HSE06 predicts that the complex formed by Sn replacing Hf and Y replacing Hf (Sn_Hf–Y_Hf) in monoclinic hafnia (charge +1, spin 1, about C1 symmetry, nucleus: Sn with 6 O at 2.00 to 2.13 Å, part of the defect, 4.52 Å from the atom with the most spin) has a spin density integrated over the atom's Voronoi cell of -0.007 electrons, a s-projected spin magnetization within the atom's PAW sphere of -0.003 electrons, a p-orbital spin population in the atom's PAW sphere of -0.005 electrons and a d-orbital spin population in the atom's PAW sphere of -0.002 electrons.
DD-PBE0 on HSE06 geometries gives the complex formed by a substitutional Zn impurity and an interstitial Cr atom (Zn_Si–Cr_i) in diamond cubic silicon (charge +1, spin 3/2, about C3v symmetry, nucleus: Si with 4 Si at 2.35 to 2.37 Å, 6.03 Å from the atom with the most spin, mean of 6 alike) (remark: may be spin-contaminated) a spin density integrated over the atom's Voronoi cell of -0.014 electrons.
DD-PBE0 on HSE06 geometries gives Al on Hf's site next to interstitial H in HfZrO4 (Pc) (polar orthorhombic phase, Hf and Zr in alternate (001) planes, charge -1, spin 1/2, about C1 symmetry, nucleus: Zr with 7 O at 2.06 to 2.48 Å, with the most spin) (remark: this charge is never the stable one) a spin density integrated over the atom's Voronoi cell of 0.488 electrons.
r²SCAN on HSE06 geometries gives the complex formed by Mg replacing Si and vanadium replacing Si in 4H-silicon carbide (4H polytype, charge 0, spin 1/2, on the hexagonal site of Si and the quasi-cubic site of Si, about C1 symmetry, nucleus: C with 4 Si at 1.88 to 1.90 Å, 2.89 Å from the atom with the most spin) a spin density integrated over the atom's Voronoi cell of 0.082 electrons.
DD-PBE0 on HSE06 geometries gives a substitutional vanadium impurity in diamond-cubic germanium (at the measured lattice, charge -1, spin 1, about Td symmetry, nucleus: V with 4 Ge at 2.46 to 2.47 Å, part of the defect and with the most spin) a spin density integrated over the atom's Voronoi cell of 2.143 electrons.
PBEsol on HSE06 geometries gives the complex formed by In replacing Sn and Sb replacing Sn (In_Sn–Sb_Sn) in rutile tin dioxide (charge +1, spin 1/2, about Cs symmetry, nucleus: Sn with 6 O at 2.05 to 2.08 Å, 4.77 Å from the atom with the most spin, mean of 2 alike) a spin density integrated over the atom's Voronoi cell of -0.001 electrons.
DD-PBE0 on HSE06 geometries predicts that the complex formed by Si replacing Ga and a P vacancy (Si_Ga–V_P) in zinc-blende gallium phosphide (charge -1, spin 1/2, about C1 symmetry, nucleus: Si with 3 P at 2.32 to 2.36 Å, part of the defect, 3.49 Å from the atom with the most spin) (remark: a lower, rearranged state exists) has a spin density integrated over the atom's Voronoi cell of 0.051 electrons.
DD-PBE0 on HSE06 geometries predicts that the complex formed by Cl replacing O and F replacing O (Cl_O–F_O) in monoclinic zirconium dioxide (No. 14) (charge +1, spin 1/2, on the O site with 3 Zr at a mean 2.09 Å and the O site with 3 Zr at a mean 2.09 Å, about C1 symmetry, nucleus: Zr with 7 O at 2.05 to 2.26 Å, 3.23 Å from the atom with the most spin) has a spin density integrated over the atom's Voronoi cell of 0.048 electrons.
HSE06 predicts that the complex formed by Fe replacing Ga and Si replacing Ga (Fe_Ga–Si_Ga) in wurtzite gallium nitride (charge +1, spin 5/2, about C1 symmetry, nucleus: Ga with 4 N at 1.94 to 1.96 Å, 3.2 Å from the atom with the most spin) has a spin density integrated over the atom's Voronoi cell of 0.009 electrons, a s-projected spin magnetization within the atom's PAW sphere of 0.002 electrons, a p-orbital spin population in the atom's PAW sphere of 0.005 electrons and a d-orbital spin population in the atom's PAW sphere of 0.004 electrons.
r²SCAN on HSE06 geometries predicts that the complex formed by S replacing N and a N vacancy (S_N–V_N) in cubic boron nitride (charge +1, spin 1/2, about Cs symmetry, nucleus: N with 4 B at 1.55 to 1.58 Å, 3.14 Å from the atom with the most spin, mean of 2 alike) (remark: a lower, rearranged state exists) has a spin density integrated over the atom's Voronoi cell of 0.017 electrons.